Computed values

We ran r²SCAN on ordered Mg$_{0.5}$Zn$_{0.5}$Se [#166] and found that its formation energy per atom is -0.98 eV/atom.

When Mg$_{3}$SSe$_{2}$ [#164] is calculated with PET-OMat-S+D3(BJ) (machine-learned potential), the formation energy per atom is -1.39 eV/atom.

When YRe$_{2}$SiC [#63] is calculated with RPBE, the formation energy per atom is -0.48 eV/atom.

When a two-dimensional crystal of claudetite (As$_{2}$O$_{3}$) (number of layers: 1) is calculated with LDA (remark: doubtful: it includes the strain energy of another functional's geometry), the formation energy per atom is -1.20 eV/atom.